When Hf₃O₈Sn (C2/m) is calculated with HLE16, the computed widest band gap in the vicinity of the Fermi level is 3.194 eV and the computed gap between the highest occupied and lowest unoccupied levels is 3.194 eV.

We ran r2SCAN on B(O) (site 2 of 2) in Ba₂Ir₃O₉ (I23) (1 in 18) and found that its density of electronic states g(E) within roughly 0.4 eV on either side of the Fermi level is 0.518 states/eV per atom.

We ran PET-OMat-S (machine-learned potential) on Si(Ge) in BCo₆Ge₂ (P6̄2m) (1 in 6) and found that its energy of substitution is -0.8 eV.

We ran HSE06 on Zr(Ga) in cubic GaN (1 in 16) (remark: doubtful: it includes the strain energy of another functional's geometry) and found that its energy of substitution is 0.4 eV.

When a sheet of In4Se3S (Pm) (2 layers) is calculated with r2SCAN+D3(BJ), the cleaving energy is 0.3 J m⁻².

We ran optB88-vdW on RhSr₂ (Fm3̄m) (remark: doubtful: it includes the strain energy of another functional's geometry) and found that its ΔHf is -0.3 eV/atom.

We ran r2SCAN+D3(BJ) on a sheet of TaSn2S6 (C2/m) (1 layer) and found that its cleaving energy is 0.3 J m⁻².

When the (100) CrP surface (I4₁md) (10.5 Å film) is calculated with LDA (remark: doubtful: it includes the strain energy of another functional's geometry), the surface energy σ is 3.0 J m⁻².

We ran PBEsol on Cs₄GePb₃Sb₄ (Cm) (remark: doubtful: the gap is so narrow that the bands may be inverted) and found that its me* is 0.30 m₀.

We ran r2SCAN on ordered Cs₀.₅Rb₀.₅BrF₆ (R3̄m) (remark: doubtful) and found that its me* is 3.16 m₀.

When Si(Ge) (site 4 of 4) in GaGe₅Mn₆Zr (P6̄m2) (1 in 15) is calculated with r2SCAN+rVV10, the density of electronic states g(E) within roughly 0.4 eV on either side of the Fermi level is 0.428 states/eV per atom, the DOS spin polarization near EF is -11.57 %, the net μ_spin per cell is 38.42 Bohr magnetons and the maximum spin magnetic moment on a single atom is 2.502 Bohr magnetons.

We ran HISS on Ge(Sb) in SbSeZr (C2/m) (1 in 10) and found that its density of electronic states g(E) within roughly 0.4 eV on either side of the Fermi level is 0.169 states/eV per atom.

When the (100) Ir₂Rh surface (I4/mmm) (4.0 Å film) is calculated with PBEsol, the electron work function is 4.8 eV.

When AlMg₄Pt₅ (P4/mmm) is calculated with PBEsol, the elastic stiffness coefficient c33 is 179.3 GPa, the elastic stiffness coefficient c44 is 85.77 GPa, the Poisson's ratio (Voigt–Reuss–Hill average) is 0.306, the longitudinal wave speed cL in a polycrystal is 4.381 km/s, the shear sound speed (polycrystalline) is 2.317 km/s and the Debye characteristic temperature from elastic data is 311.6 K.

We ran HSEsol on the (101̄0) GaGe₂Hf₃Ir₃ surface (P6̄2m) (22.5 Å film) and found that its electron work function is 4.2 eV.

When a (111) film of Mn3Rh (about 8 Å thick) is calculated with PBEsol, the electron work function is 5.1 eV.